Relaxed structures from a DFT study of Cl at the Σ9 (114)[1-10] symmetric tilt grain boundary in bcc W

They can include metastable forms and reference structures, such as a clean host or a free molecule. Learned potentials proposed many of the starting structures, and made any amorphous part.

A bicrystal and its third vector (ClW136), relaxed in r2SCAN:
137
Lattice="8.9633 0 0.0016 0 9.507 0.0119 0.0046 0.0326 26.1937" pbc="T T T"
W 3.363 2.41 0.055
W 7.844 2.41 0.057
W 1.121 7.174 0.053
W 5.604 7.177 0.054
W 1.125 4.506 0.34
W 5.6 4.506 0.328
W 7.845 9.258 0.345
W 3.361 9.256 0.354
W 1.12 1.885 1.45
W 5.604 1.885 1.45
W 3.362 6.64 1.448
W 7.843 6.639 1.448
W 3.361 4.04 2.112
W 7.843 4.043 2.111
W 1.119 8.794 2.122
W 5.603 8.796 2.121
W 3.361 1.347 2.867
W 7.843 1.349 2.87
W 1.122 6.1 2.858
W 5.601 6.1 2.859
W 1.12 3.479 3.603
W 5.601 3.48 3.6
W 3.361 8.234 3.604
W 7.843 8.234 3.605
W 1.12 0.82 4.368
W 5.602 0.819 4.367
W 3.36 5.572 4.365
W 7.843 5.572 4.367
W 3.36 2.943 5.093
W 7.843 2.945 5.093
W 1.121 7.696 5.098
W 5.601 7.697 5.095
W 3.359 0.305 5.848
W 7.844 0.303 5.846
W 1.119 5.058 5.841
W 5.602 5.057 5.84
W 1.118 2.42 6.603
W 5.604 2.42 6.596
W 3.359 7.172 6.591
W 7.844 7.175 6.594
W 3.358 4.528 7.341
W 7.846 4.531 7.349
W 1.12 9.289 7.343
W 5.603 9.285 7.339
W 3.361 1.902 8.083
W 7.85 1.903 8.076
W 1.119 6.653 8.087
W 5.603 6.651 8.077
W 1.126 4.021 8.827
W 5.599 4.024 8.819
W 3.361 8.765 8.823
W 7.837 8.767 8.822
W 1.119 1.363 9.612
W 5.596 1.372 9.585
W 3.364 6.1 9.572
W 7.843 6.096 9.569
W 1.108 8.226 10.34
W 5.614 8.241 10.335
W 3.365 3.503 10.356
W 7.845 3.501 10.363
W 3.409 0.825 10.976
W 7.791 0.825 11.025
W 5.6 5.546 11.034
W 1.127 5.542 11.058
W 3.413 7.624 11.723
W 7.821 7.656 11.745
W 1.137 2.996 11.776
W 5.598 3.003 11.762
W 1.112 7.115 13.136
W 5.618 7.113 13.137
Cl 2.627 0.054 13.159
W 0.288 0.22 13.162
W 6.008 0.249 13.208
W 3.444 2.422 13.177
W 7.835 2.478 13.166
W 3.379 5.035 13.486
W 7.87 5.125 13.531
W 1.139 2.952 14.578
W 5.607 2.965 14.583
W 3.42 7.644 14.589
W 7.827 7.659 14.589
W 7.807 0.815 15.312
W 1.137 5.527 15.252
W 5.606 5.532 15.276
W 3.417 0.815 15.351
W 3.373 3.472 16.013
W 7.854 3.475 16.009
W 1.124 8.218 15.992
W 5.619 8.23 15.998
W 1.127 1.338 16.744
W 3.374 6.086 16.748
W 5.608 1.346 16.76
W 7.851 6.082 16.761
W 1.135 3.999 17.514
W 5.61 4.001 17.519
W 3.37 8.743 17.518
W 7.848 8.743 17.523
W 1.129 6.629 18.234
W 5.611 6.626 18.246
W 3.371 1.878 18.258
W 7.859 1.882 18.266
W 3.368 4.513 18.999
W 7.855 4.515 18.996
W 1.13 9.267 18.989
W 5.613 9.263 18.994
W 1.127 2.401 19.745
W 5.614 2.4 19.747
W 3.369 7.153 19.746
W 7.853 7.156 19.746
W 3.37 0.289 20.495
W 7.853 0.287 20.497
W 1.129 5.043 20.49
W 5.612 5.042 20.493
W 3.37 2.924 21.236
W 7.853 2.924 21.24
W 1.131 7.674 21.228
W 5.611 7.673 21.231
W 1.129 0.798 21.969
W 5.612 0.798 21.969
W 3.37 5.552 21.973
W 7.853 5.552 21.972
W 1.13 3.462 22.741
W 5.612 3.463 22.742
W 3.37 8.215 22.734
W 7.853 8.215 22.734
W 3.371 1.325 23.505
W 7.852 1.326 23.502
W 1.132 6.082 23.497
W 5.611 6.083 23.498
W 3.371 4.039 24.182
W 7.853 4.04 24.186
W 1.13 8.791 24.172
W 5.613 8.789 24.171
W 1.131 1.863 24.887
W 5.611 1.86 24.887
W 3.371 6.621 24.89
W 7.853 6.62 24.89

A bicrystal and its third vector (ClW68), relaxed in r2SCAN:
69
Lattice="6.7224 -4.7535 -0.0075 2.2408 4.7535 0.0074 -0.0003 0.0409 26.2852" pbc="T T T"
W 5.608 -2.338 0.048
W 3.364 2.412 0.055
W 3.363 -0.254 0.345
W 7.846 -0.25 0.338
W 5.605 1.886 1.45
W 1.124 1.884 1.451
W 1.121 -0.715 2.11
W 5.605 -0.714 2.109
W 5.604 -3.409 2.856
W 3.362 1.343 2.862
W 3.36 -1.277 3.597
W 7.844 -1.28 3.598
W 1.119 0.815 4.368
W 5.603 0.814 4.366
W 5.601 -1.814 5.085
W 3.361 2.939 5.095
W 3.36 0.302 5.846
W 7.842 0.3 5.844
W 3.362 -2.338 6.59
W 7.842 -2.336 6.591
W 1.121 -0.226 7.339
W 5.602 -0.228 7.333
W 5.607 -2.863 8.067
W 3.36 1.899 8.083
W 7.838 -0.75 8.815
W 3.365 -0.747 8.814
W 1.118 1.341 9.593
W 5.597 1.353 9.578
W 5.611 -1.274 10.335
W 3.354 3.482 10.351
W 3.404 0.839 10.988
W 7.802 0.811 11.048
W 3.401 -1.82 11.734
W 7.819 -1.815 11.769
W 5.588 -2.254 13.207
Cl 2.663 0.128 13.212
W 0.316 0.23 13.214
W 6.062 0.329 13.222
W 3.421 2.433 13.213
W 7.824 -1.819 14.646
W 3.402 -1.82 14.679
W 3.406 0.839 15.436
W 7.806 0.809 15.38
W 5.614 -1.274 16.078
W 3.358 3.482 16.078
W 1.121 1.338 16.836
W 5.6 1.351 16.849
W 7.84 -0.753 17.602
W 3.368 -0.748 17.603
W 5.609 -2.868 18.346
W 3.363 1.893 18.345
W 1.124 -0.227 19.074
W 5.604 -0.229 19.08
W 3.365 -2.341 19.827
W 7.843 -2.339 19.827
W 3.363 0.302 20.584
W 7.845 0.301 20.586
W 5.603 -1.818 21.318
W 3.363 2.934 21.322
W 1.121 0.811 22.059
W 5.605 0.811 22.061
W 3.363 -1.279 22.821
W 7.846 -1.281 22.819
W 5.605 -3.415 23.585
W 3.365 1.338 23.594
W 1.123 -0.702 24.26
W 5.606 -0.701 24.259
W 1.124 1.879 24.979
W 5.605 1.877 24.979
